Calculated properties

Formula, Case, Functional, Remark, Outward kinetic energy left to the F once it has escaped (estimated after a recoil of 6.326 eV) [eV]
"initially bare cubic TaN(100), then modified (added F: 2.6 per nm²)", "recoil ejection of F from the surface, kick along the outward normal to the F atom, which has 1 F-Ta bond to the surface and is outermost, 0.77 nm² cell at 0 K", r²SCAN molecular dynamics, not checked against measurements; the fragment may still share charge with the slab where its flight was stopped, 0.22